DFT results

At the PBEsol level, 2H-SiGe(10-10) surface (hydrogen-terminated film, 16.9 Å thick) shows a distance between the film's outermost nuclei other than H of 14.60 Å and a shortest distance between two atoms other than H of 2.390 Å.
According to PBE, R8 germanium(10-10) surface (space group R-3, #148) (hydrogen-terminated film, 6.5 Å thick) has a distance between the film's outermost nuclei other than H of 6.685 Å and a shortest distance between two atoms other than H of 2.446 Å.
At the PBEsol level, diamond cubic silicon(111) surface (space group Fd-3m, #227) (hydrogen-terminated film, 12.6 Å thick) shows a distance between the film's outermost nuclei other than H of 10.15 Å and a shortest distance between two atoms other than H of 2.348 Å.